- strontium-doped HfO2 in the polar Pca2_1 phase, Sr on 3.12% of cation sites with compensating V_O on 1.56% of O sites, (111) film, 0% biaxial strain, one Hf31SrO63 SQS: PBEsol (remark: not checked against measurements) average low-frequency dielectric constant at constant strain 22.4, εzz^S (static, z along the film normal) 22.7, direction-averaged optical permittivity 5.08, static dielectric constant for E ∥ a (long axis), clamped cell 20.2, strain-clamped static dielectric constant εbb 24.1, low-frequency dielectric constant along [001], the polar axis, at constant strain 22.9